Computed values

CCHCHO* → CCHCO* + H* on Pt(111) | optB88-vdW//rev-vdW-DF2 (remark: not checked against measurements) | reaction energy (each species adsorbed separately) -0.26 eV
amorphous InZnO_x (In/Zn = 1/1), Zn atom (bonded to 3 O; to 4 O without the defect; 1.95 Å from the defect) at an O vacancy (charge 0; the missing O was bonded to 1 In and 3 Zn; nearest metals In at 1.5 Å, Zn at 1.9 Å, Zn at 2.2 Å, Zn at 2.9 Å and Zn at 3.3 Å) | DFT (r2SCAN) (remark: such values missed their lab check; a learned potential made the glass) | quadrupole coupling C_Q of ⁶⁷Zn -29.0 MHz | field-gradient asymmetry η 0.60
the reaction CH2CH* → CH2C* + H* on Al/Ru-terminated RuAl(110) | harmonic transition-state theory on optB88-vdW//rev-vdW-DF2 (remark: the same calculation in rev-vdW-DF2 missed its lab check on barriers) | log10 of the forward rate constant in s⁻¹ (200 °C) 10.1 | log10 of the forward rate constant in s⁻¹ (300 °C) 10.7 | log10 of the forward rate constant in s⁻¹ (400 °C) 11.2 | log10 of the backward rate constant in s⁻¹ (300 °C, per site at unit coverages) 6.4
amorphous InZnO_x (In/Zn = 2/1), O atom (neighbours Zn at 1.99 Å (which has 4 O), In at 2.03 Å (5 O), In at 2.09 Å (6 O), In at 2.23 Å (6 O)), non-defective cell, melt-quench realization 6, spectrum broadened by 1 eV, photon energies calibrated using the experimental ZnO peak | LAK with a full core hole on r2SCAN geometries (remark: such values missed their lab check; a learned potential made the glass) | onset of the O K-edge absorption (where the cross-section reaches 0.25 Mb) 531.98 eV | centroid of the O K-edge absorption (over 528 to 548 eV) 538.69 eV | peak energy of the O K-edge absorption (1st of 3 peaks) 534.0 eV | peak energy of the O K-edge absorption (2nd of 3 peaks) 536.5 eV | peak energy of the O K-edge absorption (3rd of 3 peaks) 539.6 eV
gas-phase dissociative ionization e⁻ + GaMe3(py) → GaMe2(py)⁺ + CH3 + 2 e⁻, py: pyridine | B2GP-PLYP-D3(BJ)//ωB97X-D3(BJ) (remark: not checked against measurements) | thermochemical threshold energy at 0 K 7.73 eV
amorphous oxide with a metal composition of In:Ga:Zn = 5:1:3, O atom (bonded to 3 In and 1 Zn; 2.53 Å from the defect) at an O vacancy (charge 0; the missing O was bonded to 3 In and 1 Zn; nearest metals Zn at 1.7 Å, In at 2.0 Å, In at 2.2 Å, In at 2.8 Å and Zn at 3.0 Å) | DFT (r2SCAN) (remark: such values missed their lab check; a learned potential made the glass; it may ionize in a larger cell) | quadrupole coupling C_Q of ¹⁷O -2.65 MHz | field-gradient asymmetry η 0.71
4H polytype SiC(11-20), adsorbed S coverage 14.9 nm⁻² on the initially clean surface, removal of one surface atom as CS2(g), 1.07 nm² supercell | r2SCAN+rVV10 (remark: not checked against measurements; a rebuilt layer, which a real surface needn't reach; an upper bound) | removal energy (at the easiest site found, with any ligands taken from the surface) 3.26 eV
an extra Na atom in amorphous W39Si23N38, relaxed from the largest voids, mean over sites | DFT (r2SCAN) (remark: not checked against measurements; a learned potential made the glass; the glass settled further at some sites) | solution energy (against bulk Na) -0.39 eV
bimolecular gas-phase exchange TiF4 + TiCl4 → TiClF3 + TiCl3F | r2SCAN-D4//ωB97X-D3(BJ) (remark: not checked against measurements; DFT didn't confirm the whole path) | transition-state enthalpy at 298 K (relative to the separated reactants, singlet path, step 1 of 2) -10.6 kJ/mol
reaction Rh(CH2CHCHCH2)(Cp)* → Rh(Cp)* + CH2CHCHCH2* on Rh(211) precovered with 1.7 (Cp) per nm², supercell area of 1.78 nm² | harmonic transition-state theory on rev-vdW-DF2 (remark: this method missed its lab check on clean surfaces' barriers; the layer rearranges into a higher form than its reference, and a lower one may exist; the search may have missed a lower arrangement of the layer; may be too fast, as any rise to the separated fragments isn't counted) | log10 of the forward rate constant in s⁻¹ (200 °C) 9.7 | log10 of the forward rate constant in s⁻¹ (300 °C) 10.3 | log10 of the forward rate constant in s⁻¹ (400 °C) 10.7 | log10 of the reaction probability per collision from the gas (300 °C, if the layer doesn't block it) 0.0
perovskite-type BaZrO3 co-doped on the Ba sublattice with 1 Bi and 1 Na per 8 formula units, min-energy config. found, stress = 0, SG Pm, axes a_pc ≤ b_pc ≤ c_pc | PBEsol on r2SCAN+rVV10 geometries (remark: not checked against measurements) | mean Born effective charge of Bi along a 4.69 e | mean Born effective charge of Bi along b 3.75 e | mean Born effective charge of Bi along c 3.79 e | mean Born effective charge of Zr along a 6.08 e | mean Born effective charge of Zr along b 5.93 e | mean Born effective charge of Zr along c 5.92 e
amorphous InZnO_x (In/Zn = 5/1), In atom (bonded to 5 O; 3.75 Å from the defect) at interstitial H (charge -1; as a hydroxyl; nearest metals In at 2.5 Å, In at 2.6 Å, In at 2.6 Å, In at 2.8 Å and In at 2.9 Å) | HSE06 on r2SCAN geometries (remark: such values missed their lab check, which had only other elements; a learned potential made the glass; it may ionize in a larger cell; metals trap two of the electrons, and in HSE06 such forms are almost never as stable as charge +1) | quadrupole coupling C_Q of ¹¹⁵In -249 MHz
V_O near the a-La2O3/a-SiO2 interface, a-La2O3 side, 1.5 Å from interface 2, site with 4 La nearest neighbors | hybrid DFT (HSE06) (remark: one site in one model; a lower electronic state wasn't relaxed; a nearby site is lower; a lower state of another sort isn't counted; not converged with the cell's size; this method missed its lab check) | transition level above valence band of amorphous La2O3 (+1/0) 3.63 eV | transition level below conduction band of amorphous La2O3 (+1/0) 1.10 eV | transition level above valence band of amorphous SiO2 (+1/0) 5.77 eV | transition level below conduction band of amorphous SiO2 (+1/0) 1.71 eV
bare monoclinic HfO2(001), F atom (bonded to Si, and to Hf of the surface; F-Si 1.69 Å, F-surface Hf 2.34 Å; one of 2 alike) of intact adsorbed SiF4, coverage 0.95 per nm² | PBEsol ΔSCF on r2SCAN+rVV10 geometries (remark: its lab check passed, but had no case like this; the surface is metastable, as it has a lower form; at best metastable, as a reacted form is lower; a bond of the surface opens) | core-level F 1s binding energy (from the vacuum level of the adsorbate-free surface, calibrated to one measured line) 692.00 eV
B-O bond breaking by aqueous H3PO4 etchant in a B(OH)2-OSi(OH)3 cluster model of BSG (borosilicate glass), 4 added explicit waters, c(etchant) = 1 mol/L, along the associative path | r2SCAN-D4/SMD//B3LYP-D4 (remark: this method missed its lab check; the change with temperature is unreliable) | log10 of the Eyring rate per bond in s⁻¹ (80 °C, 1 mol/L of etchant) 4.2 | log10 of the Eyring rate per bond in s⁻¹ (160 °C, 1 mol/L of etchant) 3.8
unsupported ultrathin film of rutile-phase GeO2 (P42/mnm) consisting of 4 cation planes parallel to (110), 2×1 surface unit cell, area 36 Å², HF adsorbed on both sides, 4 on each | r2SCAN+rVV10 (remark: not checked against measurements) | mean Bader charge of OH bound to 2 cations (at the surface) -0.59 e
α-Al2O3, Au substituting for Al (AuAl), net spin moment: 0 μB for charge +2, 1 μB for charge +1 | HISS (remark: such values missed their lab check) | relaxation energy (charge +2, from the geometry of charge +1) 1.46 eV | Huang Rhys factor (charge +2, from the geometry of charge +1) 20 | effective phonon energy (charge +2, along the +2/+1 configuration coordinate) 65 meV | relaxation energy (charge +1, from the geometry of charge +2) 1.59 eV | Huang Rhys factor (charge +1, from the geometry of charge +2) 23 | effective phonon energy (charge +1, along the +2/+1 configuration coordinate) 60 meV
reaction Mo(N(CH3)2)4* → Mo(CH3NCH2)(N(CH3)2)3* + H* on Mo/Si-terminated tetragonal MoSi2(110) | harmonic transition-state theory on RPBE//rev-vdW-DF2 | log10 of the forward rate constant in s⁻¹ (200 °C) 6.9 | log10 of the forward rate constant in s⁻¹ (300 °C) 8.0 | log10 of the forward rate constant in s⁻¹ (400 °C) 8.8 | log10 of the backward rate constant in s⁻¹ (300 °C, per site at unit coverages) 7.2 | log10 of the reaction probability per collision from the gas (300 °C) -11.2
amorphous InGaO_x (In/Ga = 2/1), In atom (bonded to 5 O; to 6 O without the defect; 3.71 Å from the defect) at interstitial H (charge -1; as H on metal; nearest metals Ga at 1.6 Å, In at 2.3 Å, In at 2.9 Å, In at 3.5 Å and In at 3.6 Å) | HSE06 on r2SCAN geometries (remark: such values missed their lab check, which had only other elements; a learned potential made the glass; usually not the lowest form at this charge; includes a lasting rearrangement of the glass) | quadrupole coupling C_Q of ¹¹⁵In 503 MHz
α-Ga2O3, interstitial Pt (Pt_i) | DFT (r2SCAN) (remark: the guest may have taken a host atom's site) | Bader charge of the Pt atom (defect charge +4) 1.54 e
amorphous oxide with a metal composition of In:Ga:Zn = 1:3:2, Ga atom (bonded to 4 O; 3.65 Å from the defect) at an O vacancy (charge 0; the missing O was bonded to 2 Ga and 2 Zn; nearest metals Zn at 1.5 Å, Ga at 1.5 Å, Zn at 2.3 Å, Ga at 2.3 Å and Ga at 3.5 Å) | LAK on r2SCAN geometries (remark: such values missed their lab check; a learned potential made the glass) | quadrupole coupling C_Q of ⁷¹Ga -15.4 MHz
F⁻/NH4⁺ attack on the Si–O bond of Si(NH2)3–OSiH3 (SiON cluster model) in water, associative reaction path, 1 M etchant as a preformed complex, 3 added explicit waters | PBE0-D3(BJ)/SMD//B3LYP-D4 (remark: this method missed its lab check) | Gibbs energy of the reactant complex relative to the separated reactants (25 °C) 22.7 kJ/mol | Gibbs energy of the first transition state relative to the separated reactants (Si-O forms and H transfer, 25 °C) 54.8 kJ/mol | Gibbs energy of the first intermediate relative to the separated reactants (adduct, 25 °C) -3.6 kJ/mol | Gibbs energy of the second transition state relative to the separated reactants (H transfer, 25 °C) 5.3 kJ/mol | Gibbs energy of the second intermediate relative to the separated reactants (adduct, 25 °C) -22.6 kJ/mol | Gibbs energy of the third transition state relative to the separated reactants (Si-F forms, 25 °C) 28.2 kJ/mol
wurtzite GaN (P63mc), Mn on Ga's site next to Si on Ga's site, charge +1, Cs symmetry, local vibrational mode: the highest of 8, mainly a stretch of N-Si | RPBE at r2SCAN's lattice | harmonic wavenumber 800 cm-1
Mg dissolved interstitially in a-SiCN:H with 21% H, energetically preferred site of each cell, arithmetic mean over cells | PBEsol on r2SCAN geometries (remark: not checked against measurements; the glass is a bond-switching model; the guest binds to a flaw of the glass in some cells; a charge between them is left out, as it didn't stay on the guest) | transition level above valence band (+2/0) 0.94 eV
Co(Me-amd)2 adsorbed on Si-terminated CoSi2(111) precovered with 8.1 Cl per nm², 1.49 nm² cell, Me-amd: N,N'-dimethylacetamidinate | rev-vdW-DF2 (remark: this method missed its lab check on clean surfaces; the surface itself rearranges; includes a transfer of charge that depends on the cell, and is probably overstated) | adsorption energy (negative if bound) -1.76 eV
oxygen vacancy (V_O) in the vicinity of the HfO2/GaAs(110) interface, 4.2 Å from the upper (110) face of GaAs, interface 1, into amorphous HfO2, 4 Hf bonded | DFT (r2SCAN) (remark: one site in one model; a lower electronic state wasn't relaxed; includes a wider rearrangement of the stack; the same calculation in HSE06 missed its lab check) | effective correlation energy U (charge -1) 0.42 eV
P_Ti in a-TiB2, mean value over the sites sampled | DFT (r2SCAN) (remark: not checked against measurements; a learned potential made the glass) | substitution energy (against bulk P and bulk Ti) 3.82 eV
amorphous In-Ga-Zn oxide (In:Ga:Zn = 10:1:1), O atom (bonded to 4 In; 2.94 Å from the defect) at an O vacancy holding one H (charge +1; as H on metal; the missing O was bonded to 4 In; nearest metals In at 2.0 Å, In at 2.5 Å, In at 2.6 Å, In at 3.4 Å and In at 4.2 Å) | LAK on r2SCAN geometries (remark: such values missed their lab check; a learned potential made the glass) | quadrupole coupling C_Q of ¹⁷O -3.99 MHz
a-InGaZnO4, O atom (bonded to 2 Ga and 1 Zn; 3.84 Å from the defect) at an O vacancy with one H 3.5 Å away (charge -1; as H on metal; the missing O was bonded to 3 In and 1 Ga; the metals nearest to the vacant site are In at 1.6 Å, In at 1.8 Å, In at 2.2 Å, Zn at 3.5 Å and Ga at 3.6 Å) | LAK on r2SCAN geometries (remark: such values missed their lab check; a learned potential made the glass; metals trap two of the electrons, and in HSE06 such forms are almost never as stable as charge +1) | quadrupole coupling C_Q of ¹⁷O 5.60 MHz
amorphous oxide with a metal composition of In:Ga:Zn = 1:2:1, In atom (with a share of the trapped electrons; neighbours O at 2.12 and 2.40 Å; nearest metal Zn at 3.06 Å; 2.96 Å from the defect) at interstitial H (charge -1; as a hydroxyl; nearest metals Ga at 2.4 Å, Zn at 2.6 Å, In at 3.0 Å, Ga at 3.1 Å and Ga at 3.5 Å) | DFT (r2SCAN) (remark: such values missed their lab check, which had only other elements; a learned potential made the glass; it may ionize in a larger cell; metals trap two of the electrons, and in HSE06 such forms are almost never as stable as charge +1) | quadrupole coupling C_Q of ¹¹⁵In -401 MHz | field-gradient asymmetry η 0.55
cubic Y2O3 (Ia-3), Ge on Y's site next to interstitial H, charge -1, spin 1/2, on the Y site with 6 O at a mean 2.28 Å, about C1 symmetry, nucleus: O with 3 Y at 2.17 to 2.24 Å, 3.18 Å from the atom with the most spin | PBEsol on HSE06 geometries (remark: this charge is never the stable one) | isotropic ¹⁷O hyperfine coupling a -8.48 MHz | axial ¹⁷O hyperfine coupling b (A∥ = a + 2b) -2.80 MHz | quadrupole coupling eQVzz/h of ¹⁷O 0.79 MHz | net spin on the atom (in its Voronoi cell) 0.022 electrons
Si(OH)2-Si + H2SO5 reaction (aqueous Si-Si oxidation, Si(100) modeled as an edge of the H-terminated Si10 cage), +3 explicit H2O, [preassociated etchant] = 1 M, stepwise oxidation | r2SCAN-D4/SMD//B3LYP-D4 (remark: this method missed its lab check) | Gibbs energy barrier at 25 °C (largest rise from the reactants or any minimum reached first) 62.8 kJ/mol | log10 of the Eyring rate per bond in s⁻¹ (25 °C, 1 mol/L of preassociated etchant) 1.8